First-principles data

According to r2SCAN+rVV10, a shorted capacitor of wurtzite AlN (0001) between W(110) electrodes (8 cation planes thick, bcc W strained to fit the film, abrupt single-domain model, polarized from bottom to top, with one N vacancy in the layer of cation plane 3 from the bottom, one per 42 Å², neutral cell, planes counted from the interface that the polarization points away from) (remark: not checked against measurements) has an out-of-plane polar cation-anion offset in cation plane 8 of 0.66 Å.